delafossite PdCoO2 [R-3m], Si substituting for Co, 1 in 7
functional: DFT-HSE06
density of states within about 0.4 eV of the Fermi level: 0.139 states/eV per atom

BaScB₂O₆ [R-3]
functional: r2SCAN+D3(BJ)-ATM
density of states within about 0.4 eV of the Fermi level: 0.440 states/eV per atom